{"formula": "As6Mg4PtRh6", "sg": "No. 229", "xc": "r²SCAN", "net spin moment [μ_B/atom]": 0.0}
{"formula": "CaLi2O2", "sg": "No. 194", "xc": "r²SCAN", "net spin moment [μ_B/atom]": 0.0}